Simulation summary

reduced-density amorphous InGaZnO4 (ρ = 4.75 g cm⁻³), O atom (bonded to 1 In, 1 Ga and 1 Zn at 1.85 to 2.13 Å), quenched structure 6, no defects by LAK on r²SCAN geometries (remark: such values missed their lab check; a learned potential made the glass; the sign means little, as η is near 1) -> NQCC C_Q for ¹⁷O -4.85 MHz
amorphous In-Zn oxide (In:Zn = 1:3), O atom (bonded to 2 In and 2 Zn at 2.09 to 2.17 Å), defect-free, quenched sample 1 by r²SCAN with semicore states (remark: such values missed their lab check; a learned potential made the glass) -> NQCC C_Q for ¹⁷O 4.25 MHz
non-crystalline In-Zn oxide of metal composition In:Zn = 2:1, O atom (bonded to 4 In at 2.11 to 2.22 Å), quenched structure 2, no defects by r2SCAN (remark: such values missed their lab check; a learned potential made the glass) -> NQCC C_Q for ¹⁷O -2.38 MHz, asymmetry parameter η of the electric field gradient tensor 0.58
a-InGaZnO (In:Ga:Zn = 2:3:1), O atom (neighbours Ga at 1.85 Å (which has 4 O), Ga at 1.86 Å (4 O), In at 2.13 Å (5 O); 3.92 Å from the defect) at an O vacancy (charge 0; the missing O was bonded to 1 In and 3 Ga; nearest metals In at 1.8 Å, Ga at 2.0 Å, Ga at 2.3 Å, Ga at 2.3 Å and Zn at 3.5 Å) by r2SCAN (remark: such values missed their lab check; a learned potential made the glass) -> NQCC C_Q for ¹⁷O 5.63 MHz, asymmetry parameter η of the electric field gradient tensor 0.40
a-InGaZnO (In:Ga:Zn = 1:3:2), O atom (neighbours Ga at 1.87 Å (which has 5 O), Ga at 1.90 Å (4 O), Zn at 1.98 Å (4 O); 3.96 Å from the defect) at an O vacancy (charge +2; the missing O was bonded to 1 In, 1 Ga and 1 Zn; nearest metals In at 2.2 Å, Ga at 2.5 Å, Zn at 2.7 Å, Zn at 3.0 Å and Ga at 3.8 Å) by r2SCAN (remark: such values missed their lab check; a learned potential made the glass; includes a lasting rearrangement of the glass) -> NQCC C_Q for ¹⁷O 4.93 MHz, asymmetry parameter η of the electric field gradient tensor 0.26
a-InGaZnO (In:Ga:Zn = 4:2:3), O atom (bonded to 1 In, 2 Ga and 1 Zn at 1.85 to 2.32 Å), quenched structure 1, no defects by HSE06 on r²SCAN geometries (remark: such values missed their lab check; a learned potential made the glass) -> NQCC C_Q for ¹⁷O 4.00 MHz
amorphous In-Ga-Zn oxide (In:Ga:Zn = 2:1:1), O atom (bonded to 1 In, 2 Ga and 1 Zn; 2.75 Å from the defect) at an O vacancy (charge 0; the missing O was bonded to 2 In and 1 Ga; nearest metals Ga at 1.6 Å, In at 1.9 Å, In at 2.6 Å, Zn at 2.7 Å and Zn at 2.9 Å) by HSE06 on r²SCAN geometries (remark: such values missed their lab check; a learned potential made the glass) -> NQCC C_Q for ¹⁷O -3.19 MHz
amorphous In-Ga-Zn oxide (In:Ga:Zn = 1:1:4), O atom (bonded to 1 In, 1 Ga and 1 Zn; 3.84 Å from the defect) at an O vacancy (charge 0; the missing O was bonded to 1 Ga and 2 Zn; nearest metals Ga at 1.5 Å, Zn at 1.7 Å, Zn at 1.7 Å, Zn at 3.4 Å and Zn at 3.4 Å) by LAK on r²SCAN geometries (remark: such values missed their lab check; a learned potential made the glass) -> NQCC C_Q for ¹⁷O 4.66 MHz
a-InGaZnO (In:Ga:Zn = 3:1:1), O atom (neighbours Ga at 1.92 Å (which has 4 O), Ga at 1.97 Å (5 O), In at 2.20 Å (6 O), In at 2.26 Å (5 O); 2.93 Å from the defect) at interstitial H (charge -1; as H on metal; nearest metals In at 1.9 Å, In at 1.9 Å, Ga at 2.7 Å, Zn at 3.0 Å and Zn at 3.0 Å) by r2SCAN (remark: such values missed their lab check; a learned potential made the glass; usually not the lowest form at this charge; includes a lasting rearrangement of the glass) -> NQCC C_Q for ¹⁷O -1.99 MHz, asymmetry parameter η of the electric field gradient tensor 0.54
a-InGaZnO (In:Ga:Zn = 1:1:2), O atom (bonded to 1 In, 1 Ga and 1 Zn; 2.61 Å from the defect) at interstitial H (charge +1; as a hydroxyl; nearest metals Zn at 2.5 Å, Zn at 2.6 Å, In at 2.7 Å, In at 2.8 Å and Ga at 2.9 Å) by HSE06 on r²SCAN geometries (remark: such values missed their lab check; a learned potential made the glass; includes a lasting rearrangement of the glass) -> NQCC C_Q for ¹⁷O 5.81 MHz
amorphous In-Ga-Zn oxide (In:Ga:Zn = 5:1:3), O atom (bonded to 2 In, 1 Ga and 1 Zn; 3.52 Å from the defect) at interstitial H (charge +1; as a hydroxyl; nearest metals Zn at 2.4 Å, In at 2.7 Å, Ga at 2.8 Å, In at 2.8 Å and Zn at 3.0 Å) by HSE06 on r²SCAN geometries (remark: such values missed their lab check; a learned potential made the glass) -> NQCC C_Q for ¹⁷O 3.78 MHz
non-crystalline In-Ga oxide of metal composition In:Ga = 1:1, O atom (bonded to 2 In and 1 Ga; to 2 In and 2 Ga without the defect; 2.52 Å from the defect) at an O vacancy holding one H (charge -1; as H on metal; the missing O was bonded to 2 In and 1 Ga; nearest metals Ga at 1.7 Å, In at 2.3 Å, In at 2.4 Å, Ga at 3.1 Å and In at 3.2 Å) by HSE06 on r²SCAN geometries (remark: such values missed their lab check; a learned potential made the glass; metals trap two of the electrons, and in HSE06 such forms are almost never as stable as charge +1) -> NQCC C_Q for ¹⁷O 5.00 MHz